First-principles data

crystal; space group; case; theory; remark; result
Al3Sc3P2O6; C2/m; -; EV93; -; directional harmonic mean hole mass ⟨1/mh*⟩⁻¹ 0.597 m₀
Mg4ZnO5; Immm; -3% biaxial strain in the (010) plane; DFT-r2SCAN; -; "lattice parameter a 2.890 angstrom; b-axis lattice constant 4.308 angstrom; c 14.45 angstrom; crystallographic density Dx 4.478 g/cc; average nearest-neighbor distance 2.037 angstrom; shortest O–neighbor distance in the first coordination shell 2.025 angstrom"
CaTaN2; R-3m; -; DFT-PBEsol; without LO-TO splitting; top zone-centre optical mode 624 1/cm
FeCuI4; I-4; -; DFT-PBEsol; not the ground state; ΔHf -0.34 eV/atom
GaInNa2H4; Amm2; +2.4% axial strain along [001] at fixed cross-section; DFT-HSE06; without LO-TO splitting; top zone-centre optical mode 1636 1/cm
ZnPbS2; Pmn2_1; -; r2SCAN+rVV10; -; "lattice parameter a 3.922 angstrom; b-axis lattice constant 11.49 angstrom; c 4.482 angstrom; crystallographic density Dx 5.535 g/cc; average nearest-neighbor distance 2.473 angstrom; shortest S–neighbor distance in the first coordination shell 2.262 angstrom"
NiRu5; P-6m2; +3.6% [1-100] uniaxial strain; PET-OMat-S (machine-learned potential); -; volume per atom 13.6 Å³ per atom
Cd3BeSeTe3; Cm; -; r2SCAN+SOC; -; ΔHf -0.53 eV/atom
Sn2Ca; P-3m1; +4.5% axial strain along [11-20] at fixed cross-section; DFT-r2SCAN; doubtful; strain energy 13.19 meV/atom
ZnMgSi; F-43m; lattice parameters set to MgZnGa values; DFT-r2SCAN; without LO-TO splitting; top zone-centre optical mode 229 1/cm
W2S; P4/nmm; -; rVV10; -; DOS within ~0.2 eV of EF 0.589 states/eV per atom
Zr6Al2GaC3; C2/m; -; DFT-r2SCAN; -; "DOS within ~0.4 eV of EF 0.352 states/eV per atom; frequency of the highest optical mode at Γ in the computed cell 582.0 1/cm; alloy formation enthalpy from the R-3m parent compounds Zr2GaC and Zr2AlC 4.683 meV/atom"
NbPO5; P4/nmm; -; r2SCAN+D3(BJ)-ATM; doubtful: it includes the strain energy of another functional's geometry; ΔHf -2.71 eV/atom
GaYCO; R-3m; -; DFT-r2SCAN; -; directional harmonic mean hole mass ⟨1/mh*⟩⁻¹ 0.292 m₀
InHgAsSe; R3m; -; DFT (LDA); -; volume per atom 27.6 Å³ per atom
Cu8PtNi; P4/m; (001) plane strained biaxially by +1.6%, remaining dimensions unchanged; EAM (force field); without LO-TO splitting; top zone-centre optical mode 271 1/cm